{"formula": "CsBaSrO6I", "sg": "R3, No. 146", "xc": "hybrid DFT (HSE06)", "remark": "doubtful: it includes the strain energy of another functional's geometry", "CsSr2O6I–CsBa2O6I mixing energy (R3 endmembers as reference) [meV atom⁻¹]": 5.948}